{"formula": "Cd3 Ir3 Nb2", "sg": "R-3m", "case": "1/1 superlattice", "xc": "r2SCAN", "energy of formation [eV/atom]": 0.05}
{"formula": "Co1 In1 Ni1 Sb1", "sg": "Pmn2_1", "xc": "r2SCAN", "density [g/cm³]": 8.689, "mean distance to the nearest neighbour [Å]": 2.525, "lattice constant a [Å]": 3.862, "lattice constant b [Å]": 5.181, "lattice constant c [Å]": 6.765, "mean distance from Sb to its 6 nearest neighbours [Å]": 2.567}
{"formula": "damiaoite (PtIn2)", "xc": "MS0", "remark": "doubtful: it includes the strain energy of another functional's geometry", "energy of formation [eV/atom]": -0.56}
{"formula": "Pb1 Se1 Te1 Zn1", "case": "nanosheet", "xc": "rVV10", "remark": "doubtful", "ionization energy [eV]": 5.67}